First-principles data

Sn4S5Se3 in Pm | DFT-LDA (remark: doubtful) | electron effective mass m*: 0.45 m0
InI in Cmcm | LDA (VWN) | calculated bandgap energy: 1.22 eV
NiAs-type SnCu in P63/mmc, (10-10) surface, 7.1 Å film | DFT (r2SCAN) (remark: doubtful) | N(E) within ~0.2 eV of EF: 0.471 states/eV per atom
ilmenite-type magnesium metastannate (11-20) surface, thickness t = 5.3 Å | revPBE+D3(BJ) | CBM depth below vacuum: 4.49 eV